First-principles data

* wurtzite gallium(III) nitride (space group #186), Sn$_\text{Ga}$–Vac$_\text{N}$ complex, in the q = 0 charge state: DFT (r2SCAN) (remark: such values missed their lab check) ΔE$_{B}$(N 1s) w.r.t. perfect bulk (initial-state approx., 1 atom, 3.6 Å from defect center) 0.11 eV, ΔE$_{B}$(N 1s) w.r.t. perfect bulk (initial-state approx., 1 atom, 3.7 Å from defect center) 0.26 eV, ΔE$_{B}$(N 1s) w.r.t. perfect bulk (initial-state approx., 1 atom, 3.9 Å from defect center) -0.26 eV